O vacancy in the vicinity of the a-SiO2/a-ZrO2 interface, mixed Si/Zr coordination (1 Si, 2 Zr), 0.6 Å inside a-ZrO2 from interface 2 / HSE06 (remark: one site in one model; this method missed its lab check) / isotropic Zr-91 hyperfine coupling of the atom with the most spin (charge state -1): -79.4 MHz
O-deficient site (V_O) with added H close to the a-ZrO2/a-Al2O3 interface, z = 0.6 Å into amorphous ZrO2, with z = 0 at interface 1 / HSE06 (remark: one site in one model; this method missed its lab check) / isotropic Zr-91 hyperfine coupling of the atom with the most spin (charge state 0): -16.1 MHz